HISS run on Fe5CoRh2 in I4/mmm finished: net spin moment = 2.41 μ_B/atom
WC run on Sr2CoWO6 in Fm-3m finished: net spin moment = 0.30 μ_B/atom
PBEsol run on Cr3IrN in Pm-3m finished: net spin moment = 0.00 μ_B/atom
r2SCAN run on PuRh2Si2 in I4/mmm, +3% isotropic strain within the (100) plane (remark: not the ground state) finished: net spin moment = 1.10 μ_B/atom